With HSE06, we obtain for substitutional Si on the P site in In5P2AsSb2 in No. 8 (1 out of 6) (remark: doubtful) a substitution energy E_sub of 1.65 eV.
Calculations on substitutional Au on the Si site in Bi2Si3O9 in No. 176 (1 out of 6) with r²SCAN+rVV10 yield a total magnetization of the cell of 1 Bohr magnetons and a max. atomic spin moment m_s of 0.278 Bohr magnetons.
Calculations on Zn2C2P3N in No. 9 with r2SCAN yield an effective mass of electrons of 0.86 m_e.
Calculations on the (10-11) surface of Li2CeN2 in P-3m1 (5.4 Å film) with N12 yield an ionisation energy of 2.97 eV.